First-principles data

r²SCAN+rVV10 gives perovskite BaZrO$_{3}$ with 1 In substituting for Zr and 1 H interstitial per 8 formula units (lowest-energy ordering sampled, stress-free Pm structure) (remark: not checked against measurements) a Zr effective coordination number of 6, a maximum deviation of zirconium from its ideal crystallographic position of 0.11 Å, a mean In–X distance (X = bonded atom) of 2.145 Å, a minimum bond length around In of 2.079 Å, an In effective coordination number of 5.9 and a maximum deviation of indium from its ideal crystallographic position of 0.11 Å.